When a F–H defect pair (F$_\text{O}$–H$_\text{i}$) in quartz (silicon(IV) oxide) (space group P3$_2$21) (net spin 0 μB at charge +2 and 1 μB at charge +1, in a metastable form at charge +1) is calculated with HISS (remark: one charge is never the lowest (negative U); the pair isn't bound at some charges; such values missed their lab check), the lattice relaxation energy in charge state +2, starting from the relaxed structure of charge state +1 is 3.13 eV. When the ligand transfer F* + SiCl(CH3)3 → Cl* + SiF(CH3)3, which hands Cl to a top Al atom (originally bonded to 2 O and 2 F) on α-Al$_2$O$_3$(0001) slab with a fluorinated surface holding 10.2 F per nm² (1.37 nm² cell) is calculated with RPBE//r²SCAN+rVV10 (remark: not checked against measurements; the starting site has a lower form), the adsorption energy before reaction (negative if bound) is 0.17 eV, the ΔE (separated reactants → separated products) is -0.09 eV, the energy change from the separated reactants to the products as adsorbed, desorption not included is 0.09 eV and the product desorption energy is -0.18 eV.